Simulation summary

When the aqueous conversion of [Sn(C6H6O7)(OH)2(H2O)2] (distorted octahedral, singlet, ligand bound by 1 alcohol O and 1 carboxyl O, protonated at carboxyl O ×2) to [Sn(C6H6O7)(OH)2(H2O)] (octahedral, singlet, ligand bound by 1 alcohol O and 2 carboxyl O, protonated at carboxyl O ×2) (balanced by liquid water; ligand, in any protonation state: citrate) is calculated with LC-ωPBE-D3(BJ)/SMD//B3LYP-D4 with no outer waters (remark: not checked against measurements), the ΔG°(25 °C) is 7.0 kJ/mol.
When yttrium-doped ZrO₂, antipolar orthorhombic phase (Pbca), 6.25% of cation sites doped, 1.56% of oxygen sites vacant as compensation (epitaxial constraint: polar phase (001), biaxial strain +1%, orientation of lowest energy for this phase, 1 SQS, Zr₃₀Y₂O₆₃) is calculated with r2SCAN+rVV10, the effective coordination number of yttrium is 6.4, the average bond distance of Y to its bonded neighbors is 2.264 Å, the effective coordination number of zirconium is 6.7, the average bond distance of Zr to its bonded neighbors is 2.153 Å, the effective coordination number of oxygen is 3.4 and the average bond distance of O to its bonded neighbors is 2.155 Å.
We ran r2SCAN on an O atom (bonded to 4 In; 2.73 Å from the defect) at an O vacancy (charge 0; the missing O was bonded to 3 In; nearest metals In at 1.4 Å, In at 2.1 Å, In at 2.4 Å, In at 3.3 Å and In at 3.3 Å) in amorphous InZnO_x (In/Zn = 2/1) (remark: not checked against measurements; a learned potential made the glass; with the core hole its sign may differ) and found that its initial-state chemical shift of the O 1s binding energy from its mean in the defect-free film is -0.17 eV and its defect-induced initial-state shift in the O 1s binding energy of the same atom is 0.11 eV.
When an N atom (bonded to 2 C and Zr, and to Ru of the surface; one of 3 alike) of intact adsorbed ZrCp(NMe2)3 on bare Ru(0001) surface (adsorbed at a surface density of 0.99 × 10¹⁴ per cm²) is calculated with PBEsol ΔSCF on r2SCAN+rVV10 geometries (remark: its lab check passed, but had no case like this), the N 1s BE (vs. E_F, one-point calibration to experiment) is 399.00 eV.